DFT results

crystal & space group & system & functional & E$_{vac}$ − E$_{CBM}$ [eV] \\
\hline
orthorhombic Cu$_{2}$GeS$_{2}$Se (010) surface & #44 & 5.6 Å thick & HSE06 & 4.46 \\